We ran CCSD(T)//ωB97X-D3(BJ) on F⁺ fragment ion production via e⁻ + TiF2Cl → TiFCl + F⁺ + 2e⁻ in the gas phase (remark: not checked against measurements) and found that its thermochemical threshold energy at 0 K is 23.71 eV.
When the Br⁻ + Rh channel in DEA to gaseous RhBr is calculated with PBE0-D3(BJ)//ωB97X-D3(BJ) (remark: not checked against measurements; a ground state's spin is unsure; an atom's spin-orbit lowering may be too small), the thermochemical threshold energy at 0 K is -0.17 eV.
When the gas-phase dissociative electron attachment e⁻ + MoBr(CO)2 → Mo(CO)2 + Br⁻ is calculated with ωB97M-V//ωB97X-D3(BJ) (remark: not checked against measurements; a ground state's spin is unsure), the thermochemical threshold energy at 0 K is 0.57 eV.
We ran r2SCAN-D4//ωB97X-D3(BJ) on the gas-phase dissociative electron attachment e⁻ + GeCl2(NMe2)2 → GeCl2(NMe2)⁻ + NMe2 (remark: not checked against measurements) and found that its thermochemical threshold energy at 0 K is -0.24 eV.
When the gas-phase dissociative ionization e⁻ + NMe2Pr → (CH3)2NCHCH2CH3 + H⁺ + 2 e⁻ (parent molecule: N,N-dimethylpropylamine) is calculated with CCSD(T)//ωB97X-D3(BJ), the thermochemical threshold energy at 0 K is 17.52 eV.
When the gas-phase ion-pair formation e⁻ + TaF5(C2H4) → TaF5⁻ + C2H4⁺ + e⁻ is calculated with r2SCAN-D4//ωB97X-D3(BJ) (remark: not checked against measurements), the thermochemical threshold energy at 0 K is 9.57 eV.
We ran PBE0-D3(BJ)//ωB97X-D3(BJ) on the gas-phase dissociative electron attachment e⁻ + C2H4 → C2H3⁻ + H (parent molecule: ethylene) (remark: not checked against measurements) and found that its thermochemical threshold energy at 0 K is 4.03 eV.
When dissociative electron capture by gaseous TiH3Cl to give TiH2Cl + H⁻ is calculated with ωB97M-V//ωB97X-D3(BJ) (remark: not checked against measurements), the thermochemical threshold energy at 0 K is 1.44 eV.
We ran r2SCAN-D4//ωB97X-D3(BJ) on the gas-phase dissociative ionization e⁻ + SiH2(iBu) → SiH2⁺ + iBu + 2 e⁻ (remark: not checked against measurements) and found that its thermochemical threshold energy at 0 K is 11.64 eV.
We ran B2GP-PLYP-D3(BJ)//ωB97X-D3(BJ) on the gas-phase dissociative electron attachment e⁻ + HfCl3(NHMe) → HfCl3 + NHMe⁻ (remark: not checked against measurements) and found that its thermochemical threshold energy at 0 K is 4.13 eV.
When the gas-phase dissociative electron attachment e⁻ + OMCTS → C7H21O4Si4 (SMILES C[Si]1O[Si](C)(C)O[Si](C)(C)O[Si](C)(C)O1) + CH3⁻ (parent molecule: octamethylcyclotetrasiloxane) is calculated with ωB97M-V//ωB97X-D3(BJ) (remark: not checked against measurements), the thermochemical threshold energy at 0 K is 4.15 eV.
When the gas-phase dissociative electron attachment e⁻ + Se(SiMe3)F → SeF⁻ + SiMe3 is calculated with B2GP-PLYP-D3(BJ)//ωB97X-D3(BJ) (remark: not checked against measurements), the thermochemical threshold energy at 0 K is 1.15 eV.